First-principles data

| crystal | symmetry | functional | density [g/cm³] | cohesive energy [eV/atom] |
|---|---|---|---|---|
| RbLuBr4 | P2/c, No. 13 | DFT (PBE) | 3.90 | 3.57 |